HSE06 predicts that interstitial C near the interface of nitrided SiO2 on the polar faces of 4H-SiC (0.6 Å into the amorphous SiO2 from interface 2, the C face, (000-1), of 4H-SiC against nitrided SiO2, bonded to 1 C + 1 O at charge +2, bonded to 1 C + 1 O + 1 Si at charge -2) (remark: one site in one model; a metastable level; includes a wider rearrangement of the stack; this method missed its lab check) has a (+2/+1) charge transition level above the VBM of 4H-SiC of 0.59 eV, an EC − ε(+2/+1) of 4H-SiC of 2.54 eV, a +2/+1 CTL referenced to the VBM of amorphous SiO₂ of 2.87 eV and an EC − Et (+2/+1, a-SiO₂) of 4.61 eV.